1. Nb-Pd-Pt compound NbPd4Pt4 [I4/mmm]: r2SCAN meta-GGA imaginary part of the interband dielectric function at 3 eV 19, imaginary part of the interband dielectric function at 5 eV 5.8
2. CrMnFeSi [F-43m]: r2SCAN meta-GGA imaginary part of the interband dielectric function at 3 eV 36, imaginary part of the interband dielectric function at 5 eV 8.0
3. V-W-Ru compound V2WRu [Fm-3m]: r2SCAN meta-GGA imaginary part of the interband dielectric function at 3 eV 29, imaginary part of the interband dielectric function at 5 eV 15
4. Ca-Y-Pt compound Ca2YPt [Amm2]: r2SCAN meta-GGA imaginary part of the interband dielectric function at 3 eV 4.3, imaginary part of the interband dielectric function at 5 eV 5.2
5. Sr-Cu-Ag compound SrCu4Ag [F-43m]: r2SCAN meta-GGA imaginary part of the interband dielectric function at 3 eV 7.3, imaginary part of the interband dielectric function at 5 eV 4.2
6. Ba2AuGa4Ge3 [P-4m2]: r2SCAN meta-GGA imaginary part of the interband dielectric function at 3 eV 16, imaginary part of the interband dielectric function at 5 eV 6.4
7. Ti-Nb-Ga compound TiNb2Ga4 [I4/mmm]: r2SCAN meta-GGA imaginary part of the interband dielectric function at 0.5 eV 66, imaginary part of the interband dielectric function at 0.75 eV 46, imaginary part of the interband dielectric function at 1 eV 38, imaginary part of the interband dielectric function at 1.25 eV 32, imaginary part of the interband dielectric function at 1.5 eV 25, imaginary part of the interband dielectric function at 2 eV 23
8. Ca-Ir-Al compound CaIr2Al4 [Pnma]: r2SCAN meta-GGA imaginary part of the interband dielectric function at 3 eV 8.7, imaginary part of the interband dielectric function at 5 eV 5.5
9. Sr-La-Ga compound SrLaGa2 [P21/m]: r2SCAN meta-GGA imaginary part of the interband dielectric function at 3 eV 7.5, imaginary part of the interband dielectric function at 5 eV 7.2
10. MgNi3In2 [P6/mmm]: r2SCAN meta-GGA imaginary part of the interband dielectric function at 3 eV 10, imaginary part of the interband dielectric function at 5 eV 6.4
11. Au4Zn5 [I4/mmm]: r2SCAN meta-GGA imaginary part of the interband dielectric function at 3 eV 6.9, imaginary part of the interband dielectric function at 5 eV 4.2
12. calcium nickel silicide Ca3Ni3Si2 [Pnma]: r2SCAN meta-GGA imaginary part of the interband dielectric function at 3 eV 6.7, imaginary part of the interband dielectric function at 5 eV 4.4
13. Fe-Cu-Al compound Fe2CuAl [F-43m]: r2SCAN meta-GGA imaginary part of the interband dielectric function at 0.5 eV 12, imaginary part of the interband dielectric function at 0.75 eV 19, imaginary part of the interband dielectric function at 1 eV 16, imaginary part of the interband dielectric function at 1.25 eV 10, imaginary part of the interband dielectric function at 1.5 eV 9.7, imaginary part of the interband dielectric function at 2 eV 16
14. Sr3Pt7Al2 [R-3m]: r2SCAN meta-GGA imaginary part of the interband dielectric function at 3 eV 9.0, imaginary part of the interband dielectric function at 5 eV 4.9
15. Ba-Pt-In compound BaPt2In2 [P4/nmm]: r2SCAN meta-GGA imaginary part of the interband dielectric function at 0.5 eV 62, imaginary part of the interband dielectric function at 0.75 eV 42, imaginary part of the interband dielectric function at 1 eV 33, imaginary part of the interband dielectric function at 1.25 eV 27, imaginary part of the interband dielectric function at 1.5 eV 22, imaginary part of the interband dielectric function at 2 eV 12
16. Zr-Ag-Zn compound ZrAgZn10 [Pmmm]: r2SCAN meta-GGA imaginary part of the interband dielectric function at 0.5 eV 47, imaginary part of the interband dielectric function at 0.75 eV 39, imaginary part of the interband dielectric function at 1 eV 35, imaginary part of the interband dielectric function at 1.25 eV 28, imaginary part of the interband dielectric function at 1.5 eV 26, imaginary part of the interband dielectric function at 2 eV 24